DFT results

At the DFT-HSE06 level, CsTiVBr$_6$ (#5) shows a maximum absolute local magnetic moment on V (atomic-sphere integration) of 2.58 μB and a maximum absolute local magnetic moment on Ti (atomic-sphere integration) of 0.88 μB.

At the DFT-HSE06 level, Ba3FeRhO6 (R-3c) shows a maximum absolute local magnetic moment on Fe (atomic-sphere integration) of 4.02 μB and a maximum absolute local magnetic moment on O (atomic-sphere integration) of 0.12 μB.

According to DFT-HSE06, Na$_3$Cr(PO$_4$)$_2$ (#12) has a maximum absolute local magnetic moment on Cr (atomic-sphere integration) of 2.47 μB.

At the DFT-HSE06 level, Ba$_3$MnPu$_2$O$_9$ (#164) shows a maximum absolute local magnetic moment on Mn (atomic-sphere integration) of 4.04 μB and a maximum absolute local magnetic moment on Pu (atomic-sphere integration) of 3.01 μB.